Calculated properties

the aqueous cleavage of the Si-C bond of Si(OH)3-CH2Cl (a cluster model of a low-k film, as made or after a plasma) by F⁻ (3 additional explicit water molecules, 1 M etchant, associative mechanism) was studied in r2SCAN-D4/SMD//B3LYP-D4 (remark: this method missed its lab check; the change with temperature is unreliable), where its log10 of the Eyring rate constant per bond (s⁻¹) at 80 °C and 1 M etchant equals -6.0.
Within ωB97M-V/C-PCM//B3LYP-D4, the aqueous cleavage of the Si-B bond of SiH2(OH)-BH3⁻ (a cluster model of boron-doped silicon) by water (3 further explicit waters, in pure water, direct path with no adduct) (remark: this method missed its lab check; the change with temperature is unreliable) is found to have a base-10 logarithm of the per-bond Eyring rate (s⁻¹) in neat water at 80 °C of -9.7 and a base-10 logarithm of the per-bond Eyring rate (s⁻¹) in neat water at 160 °C of -7.0.
Within DLPNO-CCSD(T)/CBS//B3LYP-D4 plus ωB97M-V/SMD solvation, HCl-mediated Ge–O bond cleavage of GeH3-OH in water (3 additional explicit water molecules, 1 M preassociated etchant, associative pathway) (remark: this method missed its lab check; the change with temperature is unreliable) is found to have a log10 of the Eyring rate constant per bond (s⁻¹) at 80 °C and 1 M preassociated etchant of 6.9.
Within PBE0-D3(BJ)/SMD//B3LYP-D4, the combined attack of HF(aq) and H3O⁺(aq) that cleaves the Si–N bond in silicon nitride modeled as the cluster Si(NHSiH3)(NH2)2-NHSiH3 (3 additional explicit water molecules, 1 M preassociated etchant, associative pathway) (remark: this method missed its lab check; the change with temperature is unreliable; probably overstates the barrier, as another protonated group would leave first; ωB97M-V's Si-N barriers are far below those from measured etch rates) is found to have a log10 of the Eyring rate constant per bond (s⁻¹) at 80 °C and 1 M preassociated etchant of 5.3.
Within LC-ωPBE-D3(BJ)/SMD//B3LYP-D4, the aqueous cleavage of the Si-N bond of Si(NH2)3-N(CH3)2 (a cluster model of SiCN) by OH⁻ (3 further explicit waters, etchant at 1 mol/L, associative path) (remark: this method missed its lab check; the change with temperature is unreliable; ωB97M-V's Si-N barriers are far below those from measured etch rates) is found to have a log10 of the Eyring rate constant per bond (s⁻¹) at 80 °C and 1 M etchant of 0.6.
Within ωB97M-V/C-PCM//B3LYP-D4, aqueous-phase scission of the germanium–silicon bond in GeH2(SiH3)-SiH3 (a molecular model for SiGe) by the F⁻ ion (explicit solvation by 3 extra waters, 1 molar etchant, direct channel, not via an adduct) (remark: this method missed its lab check; the change with temperature is unreliable; ωB97M-V's barriers for Ge and SiGe are far above those from measured etch rates) is found to have a log10 of the Eyring rate constant per bond (s⁻¹) at 80 °C and 1 M etchant of -12.9.
the aqueous cleavage of the In-N bond of In(OH)2(H2O)-NHIn(OH)2(H2O) (a cluster model of InN) by acid hydrolysis with H3O⁺ (3 further explicit waters, etchant at 1 mol/L, hydrolysis) was studied in PBE0-D3(BJ)/SMD//B3LYP-D4 (remark: this method missed its lab check; the change with temperature is unreliable; the metal has fewer neighbors than in many solids, so may react far more easily than its film; the metal may hold too few waters; ωB97M-V's barriers on metals are below measured ones; forms with a further bridge, which can be much lower, were left out), where its log10 of the Eyring rate constant per bond (s⁻¹) at 80 °C and 1 M etchant equals 2.1 and its log10 of the Eyring rate constant per bond (s⁻¹) at 160 °C and 1 M etchant equals 4.0.
the aqueous cleavage of the Si-N bond of Si(OSiH3)3-NHSiH3 (a cluster model of silicon oxynitride) by water (3 further explicit waters, in pure water, associative path) was studied in r2SCAN-D4/SMD//B3LYP-D4 (remark: this method missed its lab check; the change with temperature is unreliable; ωB97M-V's Si-N barriers are far below those from measured etch rates), where its base-10 logarithm of the per-bond Eyring rate (s⁻¹) in neat water at 80 °C equals 0.9 and its base-10 logarithm of the per-bond Eyring rate (s⁻¹) in neat water at 160 °C equals 1.2.
the aqueous cleavage of the Si-N bond of Si(NHSiH3)2(NH2)-NH2 (a cluster model of silicon nitride) by HF with H3O⁺ (3 further explicit waters, etchant at 1 mol/L, its parts already together, associative path) was studied in PBE0-D3(BJ)/SMD//B3LYP-D4 (remark: this method missed its lab check; the change with temperature is unreliable; rough, as its top isn't a saddle; ωB97M-V's Si-N barriers are far below those from measured etch rates), where its log10 of the Eyring rate constant per bond (s⁻¹) at 80 °C and 1 M preassociated etchant equals 6.7.
the Si–N bond-breaking reaction between NH2O⁻ and a cluster mimicking silicon nitride (Si(OH)3-NH2) under aqueous conditions (3 additional explicit water molecules, 1 M etchant, associative mechanism) was studied in r2SCAN-D4/SMD//B3LYP-D4 (remark: this method missed its lab check; the change with temperature is unreliable; ωB97M-V's Si-N barriers are far below those from measured etch rates), where its log10 of the Eyring rate constant per bond (s⁻¹) at 80 °C and 1 M etchant equals 6.8.
Within LC-ωPBE-D3(BJ)/SMD//B3LYP-D4, the reaction of NH3 with Ti(OH)3–OTi(OH)3 (model compound for TiO2) that cleaves the Ti–O linkage in aqueous solution (3 additional explicit H₂O, etchant at 1 mol L⁻¹, path starting with binding of the new group at the metal center) (remark: this method missed its lab check; the change with temperature is unreliable; the metal has fewer neighbors than in many solids, so may react far more easily than its film; the metal may hold too few waters; ωB97M-V's barriers on metals are below measured ones; forms with a further bridge, which can be much lower, were left out) is found to have a log10 of the Eyring rate constant per bond (s⁻¹) at 80 °C and 1 M etchant of 3.9.
Within r2SCAN-D4/SMD//B3LYP-D4, the oxidative attack of HO2⁻ on the Si–Si bond of the Si(SiH3)2(OH)–SiH3 cluster model of Si in water (microsolvated by 6 additional H2O, c(etchant) = 1 mol/L, oxidation in multiple steps) (remark: this method missed its lab check; the change with temperature is unreliable) is found to have a log10 of the Eyring rate constant per bond (s⁻¹) at 80 °C and 1 M etchant of 7.0.
Within LC-ωPBE-D3(BJ)/SMD//B3LYP-D4, Al-N bond breaking by H2O, with assistance from NH3, in the water-solvated Al(OH)2(H2O)-NHAl(OH)2(H2O) cluster model of AlN (reactants plus 3 explicit H2O, etchant conc. 1 M, hydrolysis route) (remark: this method missed its lab check; the change with temperature is unreliable; the metal has fewer neighbors than in many solids, so may react far more easily than its film; the metal may hold too few waters; ωB97M-V's barriers on metals are below measured ones; forms with a further bridge, which can be much lower, were left out) is found to have a log10 of the Eyring rate constant per bond (s⁻¹) at 80 °C and 1 M etchant of 4.4.
aqueous-phase scission of the silicon–oxygen bond in Si(OH)3-OSi(OH)3 (a molecular model for SiO2) by the F⁻ ion (6 additional explicit water molecules, 1 M etchant, associative mechanism) was studied in PBE0-D3(BJ)/SMD//B3LYP-D4 (remark: this method missed its lab check; the change with temperature is unreliable), where its log10 of the Eyring rate constant per bond (s⁻¹) at 80 °C and 1 M etchant equals 3.3.
Within DLPNO-CCSD(T)/CBS//B3LYP-D4 plus ωB97M-V/SMD solvation, the aqueous cleavage of the Si-C bond of Si(OH)3-CH2Cl (a cluster model of a low-k film, as made or after a plasma) by OH⁻ (3 additional explicit water molecules, 1 M etchant, associative mechanism) (remark: this method missed its lab check; the change with temperature is unreliable) is found to have a log10 of the Eyring rate constant per bond (s⁻¹) at 80 °C and 1 M etchant of -1.1.
Within LC-ωPBE-D3(BJ)/SMD//B3LYP-D4, the Si–N bond-breaking reaction between HF2⁻ and a cluster mimicking silicon nitride (SiF3-NHSiH3) under aqueous conditions (no further explicit waters, etchant at 1 mol/L, associative path) (remark: this method missed its lab check; the change with temperature is unreliable; with so few waters the separated reactants lie too high, so the etchant seems too reactive; ωB97M-V's Si-N barriers are far below those from measured etch rates) is found to have a log10 of the Eyring rate constant per bond (s⁻¹) at 80 °C and 1 M etchant of 7.4.